DFT results

Ge9O3N10 (P21/m, no. 11); DFT (r2SCAN); volume: 15.4 Å³/atom
Ta9IrSb2 (P-3c1, no. 165); r²SCAN+rVV10; volume: 17.8 Å³/atom
La3Mg2Sb3O14 (R-3m, no. 166); DFT (r2SCAN); volume: 13.1 Å³/atom
GeSiN2 (Pna21, no. 33); DFT (r2SCAN); volume: 13.7 Å³/atom
SiB4O8 (P4322, no. 95); DFT (r2SCAN); volume: 15.8 Å³/atom
PbSnSbO6 (P312, no. 149); DFT (r2SCAN); volume: 13.6 Å³/atom
Y3GeS2 (Immm, no. 71); DFT (r2SCAN); volume: 22.7 Å³/atom
Ni2BeGa (Fm-3m); DFT (r2SCAN); volume: 10.5 Å³/atom
Zr5Fe24 (I-43m); DFT (r2SCAN); volume: 13.6 Å³/atom
HfZr2TiO8 (P21, no. 4); r²SCAN+rVV10; volume: 11.2 Å³/atom
KTlRe2O8 (P21, no. 4); DFT (r2SCAN); volume: 18.5 Å³/atom
Na2ZnSnS4 (Pc, no. 7), treated as non-magnetic; r²SCAN+rVV10; volume: 24.3 Å³/atom
BiPd4Te7 (R3); DFT (r2SCAN); volume: 24.8 Å³/atom
LaAgO2 (P63/mmc, no. 194); DFT (r2SCAN); volume: 19.4 Å³/atom
Mo3O8F2 (P1); DFT (r2SCAN); volume: 13.0 Å³/atom
Li2Al2Ta2O9 (P-3c1); DFT (r2SCAN); volume: 9.7 Å³/atom